Relaxed structures from a DFT study of the aqueous cleavage of the Si-Si bond of SiH-Si at a corner of a ten-atom cage cut from silicon and capped with H, as on a (111) face (a cluster model of silicon) by OH⁻ with N(CH3)4⁺; 3 further explicit waters, its parts already together

They can include metastable forms and fragments. Learned potentials proposed many of the starting structures.

The reactants' complex (4 C, 35 H, 1 N, 4 O and 10 Si atoms, singlet), relaxed in B3LYP-D4 in a continuum of water:
54
pbc="F F F"
Si -2.098 -1.966 0.98
Si -3.475 -1.107 -0.716
Si -5.302 -0.01 0.272
Si -4.54 1.758 1.615
Si -3.167 0.881 3.305
Si -1.328 -0.222 2.35
Si -0.111 1.293 1.04
Si -1.472 2.165 -0.662
Si -2.335 0.467 -2.032
Si -3.295 3.272 0.321
O 3.767 1.919 0.518
C 1.994 0.202 -2.727
N 2.329 -1.215 -2.37
C 2.782 -1.946 -3.598
C 1.116 -1.891 -1.806
C 3.426 -1.226 -1.348
O 3.459 0.095 2.372
O 2.116 1.277 4.272
O 2.117 -2.109 1.941
H -0.945 -2.698 0.387
H -2.88 -2.938 1.795
H -3.97 -2.221 -1.577
H -6.084 -0.966 1.105
H -6.206 0.512 -0.791
H -5.706 2.462 2.226
H -3.949 -0.07 4.144
H -2.689 1.981 4.189
H -0.467 -0.774 3.433
H 1.061 0.606 0.443
H 0.388 2.415 1.882
H -0.687 3.127 -1.489
H -1.259 -0.181 -2.825
H -3.301 1.073 -2.992
H -2.813 4.385 1.185
H -4.16 3.86 -0.74
H 3.191 1.646 -0.21
H 1.673 0.723 -1.818
H 1.184 0.194 -3.466
H 2.89 0.677 -3.143
H 3.674 -1.444 -3.992
H 3.017 -2.98 -3.319
H 1.972 -1.923 -4.336
H 0.777 -1.323 -0.934
H 1.389 -2.912 -1.516
H 0.334 -1.904 -2.574
H 3.073 -0.699 -0.456
H 4.301 -0.719 -1.772
H 3.664 -2.268 -1.106
H 4.338 -0.148 2.697
H 3.647 1.197 1.225
H 1.691 2.036 3.846
H 2.649 0.827 3.53
H 2.64 -1.249 2.087
H 1.578 -1.943 1.155

The products' complex (4 C, 35 H, 1 N, 4 O and 10 Si atoms, singlet), relaxed in B3LYP-D4 in a continuum of water:
54
pbc="F F F"
Si 0.166 -0.25 2.641
Si 2.45 0.267 2.505
Si 2.843 2.058 3.969
Si 1.565 3.946 3.401
Si -0.711 3.38 3.26
Si -1.093 1.557 1.831
Si -0.527 2.114 -0.391
Si 1.329 0.9 -1.224
Si 3.116 0.886 0.328
Si 2.312 4.966 1.424
O 0.905 -0.615 -1.569
C -2.717 -1.07 -2.72
N -2.735 -2.124 -1.654
C -2.218 -1.545 -0.371
C -1.861 -3.27 -2.068
C -4.138 -2.612 -1.457
O 0.997 -1.721 -3.922
O 1.715 -2.666 -0.199
O 1.727 -4.106 -2.607
H -0.195 -0.497 4.067
H -0.144 -1.493 1.886
H 3.247 -0.904 2.976
H 4.288 2.422 3.959
H 2.491 1.664 5.364
H 1.728 4.961 4.485
H -1.488 4.564 2.792
H -1.192 3.045 4.631
H -2.544 1.213 1.914
H -1.718 1.804 -1.237
H -0.341 3.592 -0.457
H 1.816 1.664 -2.426
H 3.824 2.194 0.431
H 4.137 -0.106 -0.126
H 1.59 6.251 1.222
H 2.072 4.108 0.239
H 3.769 5.255 1.507
H -3.357 -0.24 -2.397
H -3.098 -1.51 -3.649
H -1.686 -0.727 -2.851
H -2.23 -2.329 0.394
H -2.87 -0.715 -0.077
H -1.195 -1.192 -0.545
H -1.889 -4.031 -1.279
H -2.246 -3.679 -3.009
H -0.84 -2.898 -2.201
H -4.496 -3.035 -2.403
H -4.763 -1.762 -1.157
H -4.133 -3.378 -0.673
H 1.742 -1.334 -4.404
H 0.974 -1.234 -3.033
H 1.019 -2.873 0.441
H 1.384 -1.842 -0.687
H 1.733 -3.718 -1.702
H 1.486 -3.336 -3.17

An intermediate (4 C, 35 H, 1 N, 4 O and 10 Si atoms, singlet), relaxed in B3LYP-D4 in a continuum of water:
54
pbc="F F F"
Si 0.033 -0.787 -5.427
Si 0.446 -1.967 -3.441
Si 1.683 -0.613 -1.984
Si 0.52 1.379 -1.578
Si 0.102 2.46 -3.619
Si -1.286 1.076 -4.9
Si -2.996 0.334 -3.449
Si -2.541 -1.058 -1.003
Si -1.576 -2.633 -2.44
Si -1.477 0.938 -0.418
O 0.148 -2.877 1.168
C 3.265 1.396 3.75
N 1.913 1.28 3.115
C 1.578 2.562 2.415
C 1.922 0.155 2.123
C 0.884 1.006 4.17
O -2.503 -0.757 3.061
O -0.367 -2.414 3.896
O -2.353 -1.891 0.568
H 1.327 -0.42 -6.076
H -0.677 -1.696 -6.376
H 1.243 -3.196 -3.743
H 3.017 -0.309 -2.581
H 1.941 -1.33 -0.702
H 1.368 2.257 -0.717
H -0.56 3.767 -3.332
H 1.398 2.778 -4.289
H -1.632 1.79 -6.173
H -3.895 -0.451 -4.384
H -3.818 1.595 -3.264
H -4.031 -1.018 -1.043
H -1.289 -3.921 -1.728
H -2.53 -2.994 -3.529
H -1.136 0.989 1.04
H -2.411 2.08 -0.638
H 0.808 -2.287 0.774
H 4.003 1.592 2.963
H 3.491 0.453 4.261
H 3.242 2.225 4.468
H 1.575 3.371 3.155
H 2.336 2.747 1.645
H 0.589 2.458 1.955
H 2.659 0.383 1.345
H 0.922 0.068 1.687
H 2.188 -0.77 2.647
H -0.095 0.924 3.685
H 1.139 0.065 4.67
H 0.89 1.837 4.886
H -2.192 0.156 2.975
H -2.477 -1.114 2.137
H -0.063 -2.623 2.985
H -1.116 -1.8 3.733
H -0.725 -2.49 0.908
H -2.88 -2.703 0.648

An intermediate (4 C, 35 H, 1 N, 4 O and 10 Si atoms, singlet), relaxed in B3LYP-D4 in a continuum of water:
54
pbc="F F F"
Si 3.541 -0.706 0
Si 1.513 -0.959 1.146
Si 1.349 0.807 2.683
Si 1.149 2.795 1.46
Si 3.259 3.082 0.483
Si 3.562 1.367 -1.091
Si 1.916 1.413 -2.769
Si -0.051 0.212 -2.351
Si -0.25 -1.072 -0.406
Si -0.308 2.34 -0.337
O 0.326 -0.157 -6.17
C -4.139 -1.349 2.2
N -3.358 -0.732 3.32
C -2.162 -1.583 3.623
C -4.223 -0.637 4.54
C -2.908 0.641 2.917
O 2.772 -1.414 -6.131
O 2.166 -2.551 -3.699
O -0.1 -0.97 -3.624
H 3.732 -1.811 -0.983
H 4.678 -0.782 0.964
H 1.547 -2.259 1.886
H 2.56 0.782 3.558
H 0.182 0.588 3.582
H 0.908 3.924 2.419
H 3.352 4.393 -0.227
H 4.381 3.058 1.469
H 4.893 1.536 -1.755
H 1.603 2.838 -3.083
H 2.597 0.896 -4.003
H -1.292 0.936 -2.735
H -0.363 -2.531 -0.75
H -1.53 -0.754 0.287
H -1.657 2.299 0.355
H -0.4 3.705 -0.995
H 1.931 -0.896 -6.212
H -4.46 -2.351 2.51
H -3.491 -1.41 1.318
H -5.01 -0.716 1.992
H -1.541 -1.644 2.723
H -2.512 -2.58 3.916
H -1.6 -1.117 4.44
H -4.544 -1.647 4.82
H -5.092 -0.012 4.303
H -3.636 -0.184 5.348
H -3.795 1.246 2.697
H -2.275 0.554 2.028
H -2.34 1.078 3.746
H 2.461 -2.215 -4.581
H 3.464 -0.746 -6.007
H 2.049 -3.505 -3.816
H 0.65 -1.612 -3.606
H 0.4 0.809 -6.172
H 0.099 -0.395 -5.231
